DFT results

We ran DFT-r2SCAN on FeGe in C2/m and found that its density is 7.52 g/cm³, its energy above competing phases is 79 meV/atom, its cohesive energy is 4.24 eV/atom and its states at Fermi level is 0.45 per eV per atom.

We ran DFT-r2SCAN on tetragonal In2Se2S in I41md, #109 and found that its bulk modulus is 19 GPa.

When PbMgSnO3 in Pnma (no spin) is calculated with DFT-r2SCAN, the energy of formation is -1.8 eV/atom.

When trigonal EuLa2O3(10-11) surface in P-3m1, #164 is calculated with r2SCAN+rVV10, the surface energy is 1.1 J/m2.

We ran DFT-r2SCAN on TbCu16Au4In3 in P-43m and found that its density is 11.23 g/cm³, its energy above competing phases is 68 meV/atom and its states at Fermi level is 0.36 per eV per atom.

We ran the study of doping limits (r2SCAN, against HSE06's band edges) on monoclinic ZnMg2S3 in Cc, #9 and found that its n-type doping limit below the conduction-band bottom is 0.11 eV and its p-type doping limit above the valence-band top is 0.29 eV.

When hexagonal AlPt2Mg4Si in P-6m2, #187 is calculated with DFT-r2SCAN, the net moment is 0.0 μB/atom.

When the (121) surface of Pr3Pd4Ge4 in Immm is calculated with DFT-r2SCAN, the surface energy is 1.0 J/m2.

We ran PBE0 on triclinic TcZn16Si15O48 in P1, #1 (remark: the magnetic order is undecided) and found that its largest atomic moment is 1.42 μB and its magnetisation is 0.03 T.

When tetragonal SnPd5Sc in P4/mmm, #123 is calculated with DFT-r2SCAN, the shear modulus is 56 GPa and the Young's modulus is 148 GPa.

When HfTaSe4 in Pm is calculated with DFT-r2SCAN (remark: the magnetic order is undecided), the largest atomic moment is 0.38 μB, the magnetisation is 0.08 T, the size of the spin polarisation at Fermi level is 100 % and the lead of parallel spins over the best other order is 0.0 meV per magnetic atom.

When orthorhombic CaBaNa in Imma, #74 is calculated with r2SCAN+rVV10, the density is 2.26 g/cm³, the energy above competing phases is 34 meV/atom, the cohesive energy is 1.84 eV/atom and the states at Fermi level is 0.73 per eV per atom.

We ran DFT-r2SCAN on orthorhombic Ni3LaGe2 in Imma, #74 and found that its energy of formation is -0.5 eV/atom.

When trigonal In3Co2La9 in P-3m1, #164 is calculated with r2SCAN, harmonic, the lowest optical phonon at Γ (negative if imaginary) by r2SCAN is -43 cm⁻¹, the highest phonon at Γ without the LO shift by r2SCAN is 165 cm⁻¹, the lowest phonon among the waves that double the cell (negative if imaginary) by r2SCAN is -47 cm⁻¹, the most imaginary phonon (negative, or 0 if there is none) by r2SCAN is -47 cm⁻¹ and the top of the phonon spectrum by r2SCAN is 169 cm⁻¹.

We ran the study of a defect (r2SCAN, against HSE06's band edges) on the As_i defect in beta-SiB3 and found that its defect's formation energy in mid-gap, under the growth that favours it is 4.67 eV and its interstitial's formation energy in mid-gap, from its element is 3.55 eV.

We ran DFT-r2SCAN on monoclinic TlAu2Pd8(31-1) surface in C2/m, #12 and found that its surface energy is 1.5 J/m2.